compound & symmetry & case & functional & result \\
\hline
ordered Cd0.75Zn0.25Se & P3m1 & cadmium-site indium (In_Cd) (site 1 of 3), 1 out of 12 & PET-OMat-S (machine-learned potential) & energy of substitution 0.5 eV \\
PbBaSO6 & F-43m & neutral sulfur vacancy (V_S), 36-atom host supercell, chemical potentials taken from the elemental phases & PET-OMAD-S (machine-learned potential) & formation energy E_f 6.7 eV \\